Computed values

We ran DFT (r2SCAN) on the (01-2) surface plane of triclinic Hg3V2O6 in P-1 (remark: perhaps lowered by a distortion) and found that its surface energy σ is 0.28 J/m2. We ran DFT (r2SCAN) on the (010) surface of Cu2ZnGeTeS3 in Cm and found that its surface energy σ is 0.50 J/m2. We ran DFT (r2SCAN) on the (112) surface of VSi2 in Ccce and found that its surface energy σ is 2.10 J/m2. We ran DFT (r2SCAN) on the (01-11) surface of Ca3Pb2Si3O11 in P3 (remark: may be polar) and found that its surface energy σ is 0.91 J/m2. We ran r2SCAN+rVV10 on the (100) surface plane of triclinic CuIn3Se5 in P1 and found that its surface energy σ is 0.60 J/m2. We ran DFT (r2SCAN) on the (101) surface of YbTa2O6 in Pnma and found that its surface energy σ is 1.21 J/m2. We ran DFT (r2SCAN) on the (10-17) surface of Na2TiF6 in R3 and found that its surface energy σ is 0.31 J/m2. We ran DFT (r2SCAN) on the (011) surface plane of monoclinic Co5CdIn10 in Pm and found that its surface energy σ is 0.80 J/m2.